Simulation summary

SCAN+rVV10 run on TiGa2Al in I-4m2 finished: electronic density of states near the Fermi level (within about 0.2 eV) = 0.342 states/eV per atom, Fermi-surface average of vF = 5.874 10⁵ m/s